Calculated properties

[r²SCAN+rVV10] monoclinic InSTe(0 1 1) (P2₁/c): surface energy per unit area = 0.44 J m⁻²